- YTaGe (100) [P4/nmm], slab thickness = 6.0 Å: DFT (r2SCAN) calculated band-gap energy 0.00 eV
- Ta₅Mo₃ (110) [P4/mmm], slab thickness = 11.4 Å: r²SCAN+SOC calculated band-gap energy 0.00 eV
- WMo (111) [Fd3̄m], slab thickness = 14.5 Å: TM calculated band-gap energy 0.00 eV
- Ru₂Ir₃Zn (110) [P4/mmm], slab thickness = 3.8 Å: DFT (r2SCAN) calculated band-gap energy 0.00 eV
- TiPd (110) [P4/mmm], slab thickness = 21.7 Å: HISS calculated band-gap energy 0.00 eV
- YPd6Zn5, (010) film, about 12 Å thick ({110} on the underlying tetragonal axes), with Li for the outermost Pd: hybrid DFT (HSE06) calculated band-gap energy 0.00 eV
- Zn5S4Se [I-4m2]: hybrid DFT (HSE06) calculated band-gap energy 3.10 eV
- LaRhIn₂ [Cmcm]: hybrid DFT (HSE06) calculated band-gap energy 0.00 eV
- K2NaSbO4 [I-4]: hybrid DFT (HSE06) calculated band-gap energy 4.47 eV
- BaAs₃ [P2₁/c]: GW (G0W0@r²SCAN) calculated band-gap energy 1.65 eV
- Hf₂PdAu₃ (110) [P4mm], slab thickness = 7.4 Å: HISS calculated band-gap energy 0.00 eV
- CdZnO₂ (010) [Pna2₁], slab thickness = 13.7 Å: HLE16 calculated band-gap energy 2.26 eV
- SrPd₅Bi₂, slab model of the (001) surface, thickness: approx. 12 Å, indexing: ordered cell, substitution: Pb for outermost Bi: hybrid DFT (HSE06) calculated band-gap energy 0.00 eV
- NiV₂F₁₂ [P1̄], free-standing 2D crystal, 1-layer slab: hybrid DFT (HSE06) calculated band-gap energy 3.32 eV
- In₂TeMoO₈ (010) [Cmmm], slab thickness = 6.9 Å: hybrid DFT (HSE06) calculated band-gap energy 1.83 eV
- WMoSSe₃ [P2₁/m], free-standing 2D crystal, number of layers: 2: r²SCAN+D3(BJ) calculated band-gap energy 1.31 eV
- Be₄CdTe₅ (100) [I4̄m2], slab thickness = 8.1 Å: DFT (PBEsol) calculated band-gap energy 1.27 eV
- MgY₂Ga₂ [P4/mbm]: hybrid DFT (HSE06) calculated band-gap energy 0.00 eV
- VWGe₄ (110) [C2/m], slab thickness = 9.1 Å: DFT-LDA calculated band-gap energy 0.00 eV
- CrNi5 [P-62m], (10-10) surface, 7.4 Å film: hybrid DFT (HSE06) calculated band-gap energy 0.00 eV
- CaHgAs [C2/m]: hybrid DFT (HSE06) calculated band-gap energy 0.59 eV
- RuBC [Amm2]: DFT-LDA calculated band-gap energy 0.00 eV
- Ru₃Ga₂Al (100) [Cmmm], slab thickness = 6.3 Å: DFT (r2SCAN) calculated band-gap energy 0.00 eV
- CdGaSbSe (112̄0) [R3m], slab thickness = 19.4 Å: HISS+SOC calculated band-gap energy 1.47 eV